Crystal  Symmetry  System  Functional  Remark  Result  experimental value
TaWMo2P4  No. 156  (11-20) face, 6.4 Å thin film  vdW-DF3-opt1  -  work function 4.7 eV  -
Ta3MoAs4P4  No. 8  neutral vacancy on the As sublattice (site 2 of 4), 36-atom supercell, referenced to the pure elements  optB88-vdW  doubtful: it includes the strain energy of another functional's geometry  formation energy 1.0 eV  -
PtPdTe3S  No. 156  2D slab, 1-layer  r2SCAN+rVV10  doubtful  work function 4.4 eV  -
Pt5ZnAs  No. 123  Al at the As position, substituted fraction x = 1/4  HSE06 hybrid DFT  -  substitution energy -0.6 eV  -
TaMnB4  P6/mmm  neutral B-on-Mn antisite, 48-atom cell, from the pure elements  r2SCAN+rVV10  -  formation energy 4.3 eV  -
MgAg2GeTe4  No. 121  (100) face, 12.7 Å thin film  WC  doubtful: it includes the strain energy of another functional's geometry  surface energy 0.5 J/m²  -
L10 TaIr  -  -  r2SCAN meta-GGA  -  density of states within about 0.4 eV of the Fermi level 0.709 states/eV per atom  -
NaNiO2 (sodium nickel oxide)  No. 59  -  DFT-LDA  -  density of states within about 0.2 eV of the Fermi level 0.277 states/eV per atom  -
Ca4Rh2Zn3  No. 12  -  PET-OMat-S (machine-learned potential)  -  shear modulus (Hill average) 21.06 GPa; Young's modulus (Hill average) 53.79 GPa; Poisson's ratio (Hill average) 0.277; longitudinal speed of sound in a polycrystal 3.960 km/s; transverse speed of sound in a polycrystal 2.200 km/s; elastic Debye temperature 253.5 K  -
Ca3Lu4O9  No. 146  S at the O position (site 3 of 3), 11.1% S-doped  DFT (PBEsol)  -  computed widest gap near the Fermi level 3.373 eV; computed gap between filled and empty levels 3.373 eV  -
Hf5Fe4Pd  No. 123  (110) face, 8.7 Å thin film  HSE06 hybrid DFT  -  computed band gap 0.0 eV  -
Fe2Al  No. 139  (101) face, 13.6 Å thin film  HISS  -  density of states within about 0.2 eV of the Fermi level 0.232 states/eV per atom; spin polarisation near the Fermi level 10.50 %; largest spin moment on one atom 3.051 μB  -
In4Ga3AlAs8  No. 6  neutral vacancy on the In sublattice (site 1 of 4), 32 atoms/cell  DFT-LDA  -  computed gap between filled and empty levels 0.000 eV  -
Sc4Ru3Fe  No. 139  (100) face, 8.9 Å thin film  HSE06 hybrid DFT  -  work function 3.9 eV  -
Ni3Sn  No. 59  -  r2SCAN meta-GGA  -  formation energy -0.1 eV per atom  Ni3Sn (MgCd3 type, P63/mmc): formation enthalpy -24.6 kcal/mol (298 K)
Sr2Zn5Sn3  No. 99  neutral vacancy on the Sr sublattice (next to 4 Sn and 12 Zn), 30 atoms/cell  r2SCAN+D3(BJ)  -  density of states within about 0.4 eV of the Fermi level 0.283 states/eV per atom  -
Hf4SbAsP2  P-6m2  -  PET-OMAD-S (machine-learned potential)  -  formation energy -1.2 eV per atom  -
Ba5Ga  No. 123  (110) face, 8.8 Å thin film  DFT-LDA  -  work function 1.2 eV  -
Hf3Zr4TiN8  No. 156  C at the N position (site 2 of 8), 4.17% C-doped  DFT (PBEsol)  -  density of states within about 0.4 eV of the Fermi level 0.270 states/eV per atom  -
WMo2AlN4  No. 156  neutral vacancy on the N sublattice (next to 1 Mo and 3 W), 32 atoms/cell  r2SCAN meta-GGA  -  density of states within about 0.4 eV of the Fermi level 0.455 states/eV per atom  -
Sc4MoAl3  No. 139  -  DFT (PBEsol)  doubtful: the average over energy may be far from the value at the Fermi level itself, and can even change the other way  density of states within about 0.4 eV of the Fermi level 0.687 states/eV per atom  -
Ni8Al  No. 139  (001) face, 5.2 Å thin film  optPBE-vdW  doubtful: it includes the strain energy of another functional's geometry  surface energy 2.3 J/m²  -
Ag2ZnGeTe4  No. 82  As at the Te position, substituted fraction x = 1/16  r2SCAN meta-GGA  -  substitution energy 1.0 eV  -
Cs2Ag2ZrS3Se  No. 1  neutral interstitial O atom, 36-atom supercell, referenced to the pure elements  DFT (PBEsol)  -  formation energy -1.1 eV  -